Computed values

r2SCAN+rVV10//rev-vdW-DF2 run on loss of one H atom from adsorbed CH2C to the Al/Co-terminated CoAl(110) surface, leaving CHC* and H* (remark: not checked against measurements; the slab's lower magnetic state isn't used) finished: ΔE of reaction with adsorbates at infinite separation = -0.06 eV
r2SCAN+rVV10//rev-vdW-DF2 run on CHCO(a) → CHC(a) + O(a) on the W(110) facet (remark: not checked against measurements) finished: ΔE of reaction with adsorbates at infinite separation = -2.32 eV
optB88-vdW//rev-vdW-DF2 run on MoCl5_ads + H_ads → MoCl4_ads + HCl_ads on Mo2N(001) (β phase, Mo/N-terminated) (remark: this method puts whole depositions too far uphill) finished: ΔE of reaction with adsorbates at infinite separation = 0.89 eV
rev-vdW-DF2//r2SCAN+rVV10 run on chlorine-passivated Si0.5Ge0.5(100)-2×1 surface with a single Cl bonded to every dimer atom, etch step (*Ge)2SiCl2 + HCl(g) → (*Ge)SiCl3 + *GeH (HCl breaking the Si-Ge back bond; once the site has reacted with 1 Cl2), central Si with r(Si–Cl) = 2.03, 2.09 Å and r(Si–Ge) = 2.37, 2.43 Å before reaction, scissile bond 2.37 Å, A_cell = 1.22 nm² (remark: not checked against measurements; includes the strain of a crowded layer; one random arrangement of the alloy; other bonds change too) finished: product energy minus the sum of the isolated reactant energies = -0.04 eV
rev-vdW-DF2//r2SCAN+rVV10 run on bare Ru(0001), reaction RuO4 → RuO3* + O* at a full inhibitor layer of hexafluoroacetylacetone (enol) (bound by Hhfac → C5HO2F6* + ½ H2; 2.5 per nm²), 1.57 nm² cell (remark: not checked against measurements; other bonds change too) finished: ΔE, separated reactants → adsorbed products = -3.67 eV
rev-vdW-DF2//r2SCAN+rVV10 run on α-cristobalite SiO2(101) with 4.9 single silanols per nm², reaction O-Hf(MeCp)2(OMe)* + H → O-Hf(MeCp)2* + MeOH (ligand's removal by a hydrogen atom; following O-H* + Hf(MeCp)2Me(OMe) → O-Hf(MeCp)2(OMe)* + CH4; the grafted Hf is bonded to one O of the surface), 1.63 nm² cell (remark: not checked against measurements) finished: reaction energy from separated reactants to separated products = -0.09 eV
r2SCAN+rVV10//rev-vdW-DF2 run on formation of adsorbed carbon and boron atoms from adsorbed BC on silicon-terminated NbSi2(10-12) (remark: not checked against measurements) finished: ΔE of reaction with adsorbates at infinite separation = 0.51 eV
rev-vdW-DF2//r2SCAN+rVV10 run on Cl-terminated Si(100)-(2×1), one Cl per dimer atom, etch step (*Ge)2SiCl2 → the surface without it + SiCl2(g) (SiCl2 leaving; once the site has reacted with 1 Cl2; Ge in place of two of the site's Si neighbours), 1.18 nm^2 surface supercell (remark: r2SCAN+rVV10 missed its lab check on desorption; includes the strain of a crowded layer) finished: ΔE_rxn including desorption of the products = 0.75 eV, product desorption energy = 0.29 eV
ωB97M-V//r2SCAN+rVV10 run on clean (111) surface of bixbyite In2O3, ligand transfer O* + SiF4 → O-SiF3* + F*, which hands F to a top In atom (originally bonded to 5 O), 1.78 nm^2 surface supercell (remark: not checked against measurements; the ligand ends on another atom) finished: reaction energy with the separated reactants as the zero of energy = -1.64 eV
rev-vdW-DF2//r2SCAN+rVV10 run on clean α-Al2O3(0001) surface, reaction CCTBA → CO* + C11H10Co2O5* (dissociative adsorption), periodic surface cell, 1.37 nm² (remark: not checked against measurements) finished: reaction energy with the separated reactants as the zero of energy, to the product = 0.17 eV, E_rxn at the most stable site found (product vs. separated reactants) = -0.46 eV
r2SCAN+rVV10//rev-vdW-DF2 run on loss of one H atom from adsorbed CHNH to the Al/Rh-terminated RhAl(110) surface, leaving HCN* and H* (remark: not checked against measurements) finished: ΔE of reaction with adsorbates at infinite separation = 0.04 eV
HSE06-D3(BJ)//r2SCAN+rVV10 run on hydroxylated m-ZrO2(-111) surface (4.5 bridging OH/nm²), reaction O-[C3H9Si]* + Hf(NMe2)4 → O-Hf(NMe2)3* + [C3H9Si]NMe2 (Hf(NMe2)4 = tetrakis(dimethylamido)hafnium) at a full inhibitor layer of (dimethylamino)trimethylsilane (bound by SiMe3(NMe2) + H* → SiC3H9* + C2H7N; 3.0 per nm²), less one molecule per cell,, simulation cell cross-section 1.33 nm² (remark: not checked against measurements) finished: ΔE, separated reactants → adsorbed products = -0.06 eV